r2SCAN meta-GGA run on monoclinic KNaMgO2 (space group C2/c) finished: electronic band gap at the r2SCAN level without SOC = 3.36 eV
r2SCAN meta-GGA run on Cs2CeAg2Se4 (space group C2/m) finished: electronic band gap at the r2SCAN level without SOC = 0.43 eV
r2SCAN meta-GGA run on CsUO2(SeO3)Cl (space group P21/c) finished: electronic band gap at the r2SCAN level without SOC = 2.45 eV
r2SCAN meta-GGA run on CuAu-ordered GaAlAs2 finished: electronic band gap at the r2SCAN level without SOC = 1.47 eV
r2SCAN meta-GGA run on monoclinic Rb2Li2PdO4 (space group C2/m) finished: electronic band gap at the r2SCAN level without SOC = 1.11 eV
r2SCAN meta-GGA run on monoclinic C12H13FO4 (space group P2_1) finished: electronic band gap at the r2SCAN level without SOC = 3.52 eV
r2SCAN meta-GGA run on triclinic C6H12N5NaO5 (space group P-1) finished: electronic band gap at the r2SCAN level without SOC = 3.03 eV
r2SCAN meta-GGA run on orthorhombic Ba2Cu2O5 (space group Pna2_1) finished: electronic band gap at the r2SCAN level without SOC = 1.33 eV
r2SCAN meta-GGA run on K2TaO3F (space group I4mm) finished: electronic band gap at the r2SCAN level without SOC = 2.86 eV
r2SCAN meta-GGA run on monoclinic NaPbCuS2 (space group P2/c) finished: electronic band gap at the r2SCAN level without SOC = 1.30 eV
r2SCAN meta-GGA run on RbMgZnCl5 (space group C2/c) finished: electronic band gap at the r2SCAN level without SOC = 5.20 eV
r2SCAN meta-GGA run on triclinic C16H17N3O3 (space group P-1) finished: electronic band gap at the r2SCAN level without SOC = 3.52 eV
r2SCAN meta-GGA run on KAgMgBr4 (space group P21/m) finished: electronic band gap at the r2SCAN level without SOC = 3.51 eV
r2SCAN meta-GGA run on Lu2O3 (space group R-3c) finished: electronic band gap at the r2SCAN level without SOC = 4.60 eV; vs experiment: Lu2O3 (cubic, Ia-3): band gap 5.8 eV
r2SCAN meta-GGA run on CsKSnSeS2 (space group C2/m) finished: electronic band gap at the r2SCAN level without SOC = 2.49 eV
r2SCAN meta-GGA run on triclinic C11H13FN2O5 (space group P-1) finished: electronic band gap at the r2SCAN level without SOC = 3.55 eV
r2SCAN meta-GGA run on monoclinic NH4Sc(NH3)F4 (space group C2) finished: electronic band gap at the r2SCAN level without SOC = 6.14 eV
r2SCAN meta-GGA run on monoclinic SnF3 (space group C2/c) finished: electronic band gap at the r2SCAN level without SOC = 4.13 eV
r2SCAN meta-GGA run on KGaSi3O8 feldspar (space group P-1) finished: electronic band gap at the r2SCAN level without SOC = 5.32 eV
r2SCAN meta-GGA run on monoclinic HgTeI (space group C2/m) finished: electronic band gap at the r2SCAN level without SOC = 0.91 eV
r2SCAN meta-GGA run on trigonal YInSe3 (space group P3m1) finished: electronic band gap at the r2SCAN level without SOC = 1.04 eV
r2SCAN meta-GGA run on triclinic C20H16Cl2O4 (space group P-1) finished: electronic band gap at the r2SCAN level without SOC = 2.37 eV
r2SCAN meta-GGA run on C6H8Be2F6N4 (space group C2/c) finished: electronic band gap at the r2SCAN level without SOC = 3.94 eV
r2SCAN meta-GGA run on monoclinic C12H14N2O2S (space group P2_1) finished: electronic band gap at the r2SCAN level without SOC = 3.85 eV